DFT results

DyYF6 (space group P321)
functional: HSE06
formation energy: -4.29 eV per atom

Dy2Pt2O7 (space group P21)
functional: r²SCAN
formation energy: -2.11 eV per atom

Cs15Ca16PdI16Br32 (space group Cm)
functional: r²SCAN0
formation energy: -2.15 eV per atom

Hg2InGaAl2S8 (space group P-4)
functional: HSE06+D3
formation energy: -0.80 eV per atom

Sr7Sn23Sb2O32 (space group P1)
functional: HSE06
formation energy: -1.57 eV per atom

Cs5Ba4Ta4O16 (space group Cmmm)
functional: r²SCAN+rVV10
formation energy: -2.87 eV per atom

aluminum oxide hydroxide (space group P63mc)
functional: r²SCAN+rVV10
formation energy: -2.52 eV per atom
experiment: AlO(OH) (boehmite, Cmcm): formation enthalpy -996.4 kJ/mol (298.15 K)

TaNi2Pd (space group P21/m)
functional: r²SCAN
formation energy: -0.33 eV per atom